First-principles data

Task: estimate the GFN1-xTB (tight binding) result for Ag2TeI4 in I4/m ((100)-plane biaxial strain: +0.8%).
Answer: theoretical minimum direct band gap 2.582 eV

Q: What does PBEsol give for La2RbCsO4 in P-6m2?
A: The theoretical minimum direct band gap is 3.100 eV.

Task: estimate the r²SCAN+D4+SOC result for BeZn4SSe4 in R3m (on the lattice of BeCd4SSe4).
Answer: theoretical minimum direct band gap 1.290 eV

Q: What does HSE06+D3(BJ) give for γ-InSe in R3m ((0001)-plane biaxial strain: -3%)?
A: The theoretical minimum direct band gap is 1.751 eV, the energy relative to the unstrained structure is 15.20 meV atom⁻¹ and the half-trace of the in-plane stress tensor (compression negative) is -3.019 GPa.
As measured, unstrained InSe (rhombohedral, R3m) has a smallest direct gap of 1.35 eV.

Q: What does r²SCAN0 give for TlSnBr3 in R-3?
A: The theoretical minimum direct band gap is 4.004 eV.

Task: estimate the DD-RSH-CAM result for Lu2Cl3I3 in P-6.
Answer: theoretical minimum direct band gap 4.019 eV

Q: What does HSE12 give for 4H-ZnS (under uniaxial strain of -0.8% in the [0001] direction)?
A: The theoretical minimum direct band gap is 3.846 eV.
In the lab, unstrained ZnS (4H, P63mc) shows a band gap of 3.85 eV.

Q: What does HSE06 give for Sr4CdSnP2As2 in Pm?
A: The theoretical minimum direct band gap is 1.179 eV.

Q: What does M06-SX give for Be2SnSiP4 in I-4?
A: The theoretical minimum direct band gap is 1.926 eV.

Task: estimate the PBEsol result for HgMgLi2F6 in R3.
Answer: theoretical minimum direct band gap 3.034 eV

Q: What does PBE0+SOC give for Ga2Tl2Se3Te in R3m ((0001)-plane biaxial strain: +2.4%)?
A: The theoretical minimum direct band gap is 0.712 eV.

Task: estimate the vdW-DF2 result for CdMg4SSe4 in Imm2.
Answer: theoretical minimum direct band gap 1.889 eV